r²SCAN gives a Si DB (back bonds: 2 Ge, 1 O) near the HfO₂/SiO₂/Si₀.₇₅Ge₀.₂₅(001) interface (Si₀.₇₅Ge₀.₂₅ pseudomorphic to Si) (0.4 Å into the Si0.75Ge0.25 from interface 4, the lower (001) face of Si0.75Ge0.25 against SiO2, total charge +1, reaction: Si-H + H on an anion → bare Si + H2) (remark: one path at one site in one model; the same calculation in HSE06 missed its lab check) a relative TS energy (reference: neutral dangling bond alone + H₂ gas + hole at Ev of Si₀.₇₅Ge₀.₂₅) of 0.69 eV and an energy of the final state with respect to the bare neutral dangling bond, a free H₂ molecule and a hole at the Si₀.₇₅Ge₀.₂₅ valence band maximum of 0.08 eV. r²SCAN gives a near-interface Ge dangling bond with two Si and one Ge back-bonds at SiO₂ on strain-relaxed Si₀.₇₅Ge₀.₂₅(001) (0.9 Å into the Si0.75Ge0.25 from interface 1, total charge +1, reaction: Ge-H + H on an anion → bare Ge + H2) (remark: one path at one site in one model; the same calculation in HSE06 missed its lab check) a relative TS energy (reference: neutral dangling bond alone + H₂ gas + hole at Ev of Si₀.₇₅Ge₀.₂₅) of 0.87 eV and an energy of the final state with respect to the bare neutral dangling bond, a free H₂ molecule and a hole at the Si₀.₇₅Ge₀.₂₅ valence band maximum of 0.41 eV.